formula, space group, system, method, remark, result, expt.
ordered Mg0.5Hg0.25Zn0.25O, "Amm2, no. 38", "neutral vacancy on the magnesium sublattice, 32-site supercell", WC, -, calculated largest spacing between adjacent energy levels near the Fermi level 0.808 eV; calculated E_gap (HOMO-LUMO) 0.000 eV, -
ordered In0.75Ga0.25Se, "P21/m, no. 11", -, HSE06@PBE, -, calculated VBM–CBM gap 1.03 eV, -
AuSbS2, "P4mm, no. 99", "sheet, 3 monolayers", PBE+D3(BJ), -, D(E) averaged from about 0.2 eV below to about 0.2 eV above EF 0.223 states/eV per atom, -
Ir4Mn3Al, "Im-3m, no. 229", "manganese-site germanium, 1-in-12 replacement", GGA-PBEsol, -, D(E) averaged from about 0.4 eV below to about 0.4 eV above EF 0.570 states/eV per atom; spin polarization around the Fermi energy 64.57 %; total spin magnetic moment of the cell 44.68 Bohr magnetons; largest local magnetic moment (spin contribution) 3.401 Bohr magnetons, -
BiSb3Se3Te3, "P1, no. 1", "neutral vacancy on the selenium sublattice (next to 2 Bi and 4 Sb), supercell size: 30 atoms, reference: pure elements", PBE+D3, doubtful: it includes the strain energy of another functional's geometry, formation energy 1.94 eV, -
YNbSe4, "P2/m, no. 10", -, DFT-LDA, doubtful: it includes the strain energy of another functional's geometry, E_f -1.12 eV/atom, -
CuGaTe2, R-3m, "(11-20) surface, 8.1 Å film", r²SCAN, doubtful: it includes the strain energy of another functional's geometry, surface energy per unit area 0.36 J m⁻², -
(001)-oriented C11b niobium disilicide surface, -, 16.4 Å slab, r²SCAN, -, work function φ 4.22 eV, NbSi2 (P6222): work function 4.2 eV
Sn2Ge3Si3, P3m1, "In substituting for Ge (site 3 of 3), 1 in 12", GGA-PBEsol, -, substitution energy E_sub 0.64 eV, -
titanium dioxide (TiO2), "P3221, no. 154", -, HSE, -, calculated VBM–CBM gap 5.06 eV, TiO2 (phase not stated): band gap 3.0 eV (298 K)
Rb3Bi, -, "(0001) film, thickness ≈ 12 Å, K substituted for the outermost Rb", WC, -, E_vac − E_VBM 2.40 eV, -
TiMoP2, "Imm2, no. 44", "phosphorus-site sulfur (next to 4 Mo and 2 Ti), 1-in-18 replacement", r²SCAN, -, "lattice constant a 3.208 Å; unit-cell edge length b 3.292 Å; length of lattice vector c 11.17 Å; ⟨dNN⟩ (dopant site, 6-fold coordination) 2.490 Å; per-atom volume change ΔV/V0 -0.036 %", -